Calculated properties

PBE+D3(BJ) gives Al1 S4 V1 in P-6m2, No. 187 a formation energy of -0.74 eV atom⁻¹.